DFT results

Q: What does r²SCAN ΔSCF on r²SCAN+rVV10 geometries give for an N atom (in C4H10N; bonded to 2 C, and to Ti of the surface) of the adsorbed product of the step Ta(NtBu)(NEt2)3 → Ta(NtBu)(NEt2)2* + NEt2* on pristine TiN (100) facet (areal coverage of 0.86 per square nanometer) (remark: its lab check passed, but had no case like this; the product may have lower forms; the hole is probably overscreened in this small cell)?
A: The N 1s BE (vs. E$_{F}$, one-point calibration to experiment) is 397.87 eV, the N 1s binding energy shift relative to the substrate peak is 0.65 eV and the relaxation contribution to the N 1s chemical shift with respect to the substrate peak is 0.96 eV.

Q: What does transition-state theory on r²SCAN+rVV10 give for one H2 molecule in glassy Na$_{2}$Si$_{2}$O$_{5}$ (at one cell's bottleneck, in a ring of 2 Na, 5 Si and 7 O atoms, centred 1.1 Å from the nearest atom of the undisturbed glass, closest contact H to O 2.15 Å) (remark: not checked against measurements; a learned potential made the glass; bonds of the glass change; one of the path's saddles is unconfirmed, so the barrier may be too low; uncertain by an order of magnitude or more; a real film may be far more permeable)?
A: The log_10 of the 25 °C dilute-gas permeability through that cell, expressed in mol s⁻¹ m⁻¹ Pa⁻¹ is -21.8, the log_10 of the 200 °C dilute-gas permeability through that cell, expressed in mol s⁻¹ m⁻¹ Pa⁻¹ is -18.6 and the log_10 of the 400 °C dilute-gas permeability through that cell, expressed in mol s⁻¹ m⁻¹ Pa⁻¹ is -17.0.